DFT results

Formula & System & Theory & Remark & Binding energy of the Ru 3d5/2 photoemission line (zero at the Fermi level, calibrated using one measured line) [eV] & XPS chemical shift of Ru 3d5/2 from the substrate component [eV] & Initial-state contribution to the Ru 3d5/2 core-level shift relative to the substrate peak [eV] & Relaxation contribution to the Ru 3d5/2 chemical shift with respect to the substrate peak [eV] \\
\hline
(0001) surface of ruthenium with every fcc hollow occupied by one hydrogen atom & surface Ru atom (bonded to 2 H and 9 Ru, and to N of the adsorbate; 0.2 Å above the adsorbate-free surface's top heavy atom) beside reacted Sn(NMe2)4 (split into C6H18N3Sn (on Ru) and C2H7N (with H from the slab, with no bond to the surface)), 0.99 nm⁻² coverage & r2SCAN ΔSCF on r2SCAN+rVV10 geometries & its lab check passed, but had no case like this; other products may be lower & 279.94 & -0.06 & -0.01 & -0.05 \\